Q: What does DFT (PBEsol) give for TiRhCoGe (R3m) (+1.6% biaxial (0001) strain at constant perpendicular cell length) (remark: doubtful)?
A: The average electron effective mass is 4.08 mₑ.

Task: estimate the DFT (PBEsol) result for wurtz-stannite Cu₂ZnSiS₄ (+1.5% [010] uniaxial strain).
Answer: average electron effective mass 0.21 mₑ

Q: What does DFT (r2SCAN) give for CaZrO₃ (Amm2)?
A: The average electron effective mass is 1.08 mₑ.

Q: What does WC give for SrPbSn₂O₆ (I4̄2m) (+3% biaxial (100) strain at constant perpendicular cell length)?
A: The average electron effective mass is 0.44 mₑ.

Q: What does DFT (r2SCAN) give for MoWO₆ (P4mm) (remark: doubtful)?
A: The average electron effective mass is 0.26 mₑ.

Q: What does DFT (r2SCAN) give for Li₃VO₄ (P2/c)?
A: The average electron effective mass is 3.38 mₑ.

Task: estimate the optB88-vdW result for Na₆H₄ClF (C2/m).
Answer: average electron effective mass 0.49 mₑ

Q: What does r2SCAN+D3(BJ) give for CF₄ (Fdd2)?
A: The average electron effective mass is 0.67 mₑ.

Q: What does r2SCAN+D3(BJ) give for C28H24N2O4S4 (P-1) (at 1 GPa)?
A: The average electron effective mass is 1.85 mₑ.

Task: estimate the MS0 result for Rb2Hg3Pb2S8 (P-1).
Answer: average electron effective mass 0.56 mₑ

Q: What does PBEsol+D3 give for La₄SeS₃O₄ (Cm)?
A: The average electron effective mass is 0.51 mₑ.

Task: estimate the rev-vdW-DF2 result for SnPtS₄ (P3m1) (-2% (0001) biaxial strain).
Answer: average electron effective mass 0.53 mₑ

Task: estimate the DFT (r2SCAN) result for BaCaTi₂O₆ (Amm2) (+3% (010) biaxial strain).
Answer: average electron effective mass 0.90 mₑ

Task: estimate the rVV10 result for C₉H₇N₅ (P1̄).
Answer: average electron effective mass 2.84 mₑ

Q: What does DFT (r2SCAN) give for Pb₅Ge₃O₈ (I4mm)?
A: The average electron effective mass is 0.36 mₑ.

Task: estimate the HLE17 result for Bi₂YS₄I (C2/m).
Answer: average electron effective mass 0.26 mₑ

Task: estimate the mBJ result for YScIn₂N₄ (I4̄m2).
Answer: average electron effective mass 0.25 mₑ

Task: estimate the vdW-DF-cx result for AuAl₃In₂Se₈ (P4̄).
Answer: average electron effective mass 0.15 mₑ

Task: estimate the DFT (r2SCAN) result for SrSbO₃ (C2/m).
Answer: average electron effective mass 0.34 mₑ

Q: What does hybrid DFT (HSE06) give for Ba₂SiO₄ (P2₁/m) (-2.4% (100) biaxial strain)?
A: The average electron effective mass is 0.45 mₑ.

Q: What does r2SCAN+rVV10 give for Pb₂TiSnO₆ (Fm3̄m)?
A: The average electron effective mass is 0.30 mₑ.

Task: estimate the DFT (PBEsol) result for ZrTi2Pt3Si3 (P3m1) (+2% biaxial strain in the (0001) plane).
Answer: average electron effective mass 0.49 mₑ

Q: What does DFT (PBEsol) give for R-Nb₂O₅ (+2% (010) biaxial strain)?
A: The average electron effective mass is 0.66 mₑ.
Experiment gives unstrained Nb2O5 (phase not stated) an electron mass of 3 m_e (density-of-states).

Q: What does DFT (r2SCAN) give for PbZn₄S₅ (I4̄m2)?
A: The average electron effective mass is 0.97 mₑ.